crystal; functional; nearest-neighbour N_ads–Pt_surf distance [Å]; N-H bond length of the adsorbed species [Å]
NH3(ads) on Pt(111); rev-vdW-DF2; 2.12; 1.02